- w-AlN, (Sc_Al + V_N) complex, charge +2, spin 1/2, about Cs symmetry, nucleus: Al with 3 N at 1.82 to 1.84 Å, 3.25 Å from the atom with the most spin, mean of 2 alike: DD-PBE0 on HSE06 geometries (remark: the isotropic part lacks core polarization) ²⁷Al isotropic hyperfine coupling constant 44.1 MHz, ²⁷Al dipolar hyperfine coupling b (A_∥ = a_iso + 2b) 12.6 MHz
- α-Al₂O₃ (R-3c), (Hf_Al + Si_Al) complex, charge -1, spin 1/2, about C3 symmetry, nucleus: Al with 6 O at 1.78 to 1.99 Å, 3.0 Å from the atom with the most spin, mean of 3 alike: PBEsol on HSE06 geometries (remark: this charge is never the stable one; the isotropic part lacks core polarization) ²⁷Al isotropic hyperfine coupling constant 16.3 MHz, ²⁷Al dipolar hyperfine coupling b (A_∥ = a_iso + 2b) 0.69 MHz